[HSE06] Li6Sn4S5 (C2/m, No. 12): theoretical band gap E_g = 0.5 eV
[HSE06] Sb6Te2Se (R-3m): theoretical band gap E_g = 0.0 eV
[HSEsol] Ca3MgTa2N6 (C2/m, No. 12): theoretical band gap E_g = 1.7 eV
[HSE06] CuIn2AsTe2 (I-4m2, No. 119): theoretical band gap E_g = 0.6 eV
[r²SCAN] HfTiMoC3 (P-3m1, No. 164): theoretical band gap E_g = 0.0 eV
[r²SCAN] Pd2CuSn (P4/mmm, No. 123): theoretical band gap E_g = 0.0 eV
[PBE0] Ac2Zr2TaNbO12 (P2, No. 3): theoretical band gap E_g = 6.0 eV
[HSE06] CsRbPbSnBi2 (P212121, No. 19): theoretical band gap E_g = 1.3 eV
[HSE06] Sm6CrO12 (R-3, No. 148) (remark: 4f levels left out): theoretical band gap E_g = 1.8 eV
[r²SCAN+U+rVV10] V2BrClF4 (P21/m, No. 11): theoretical band gap E_g = 1.0 eV
[GW (G0W0@r²SCAN)] TiSi2O6 (C2, No. 5): theoretical band gap E_g = 7.7 eV
[HSE06] SrPbLuTaO6 (P21, No. 4): theoretical band gap E_g = 4.9 eV